Computed values

MgCdS2 (P3m1), -3% uniaxial strain along [11-20] by CHGNet 0.3.0 (machine-learned potential) -> energy relative to the unstrained cell 1.800 meV/atom, uniaxial stress, positive in tension -0.873 GPa